According to r²SCAN, HfTiZn4 (F-43m) has an average QTAIM atomic volume of Hf of 16.7 Å³, an average QTAIM atomic volume of Ti of 13.1 Å³ and an average QTAIM atomic volume of Zn of 15.7 Å³.
At the r²SCAN level, monoclinic CaAg2In2 intermetallic (C2/m, no. 12) shows an average QTAIM atomic volume of Ca of 15.9 Å³, an average QTAIM atomic volume of Ag of 25.0 Å³ and an average QTAIM atomic volume of In of 28.0 Å³.
At the r²SCAN+rVV10 level, orthorhombic vanadium diselenide (VSe2) (Cmce, no. 64) shows an average QTAIM atomic volume of V of 9.9 Å³ and an average QTAIM atomic volume of Se of 26.1 Å³.
According to r²SCAN, tetragonal calcium nickel tin arsenide (Ca2Ni4SnAs3) (P-4m2, no. 115) has an average QTAIM atomic volume of Ca of 13.2 Å³, an average QTAIM atomic volume of Ni of 14.6 Å³, an average QTAIM atomic volume of Sn of 20.5 Å³ and an average QTAIM atomic volume of As of 21.2 Å³.